{"compound": "ZnIn4N4S", "space_group": "R3m", "system": "+1% biaxial strain in the (0001) plane", "method": "DFT-HSE06", "calculated band gap E_g [eV]": 0.44}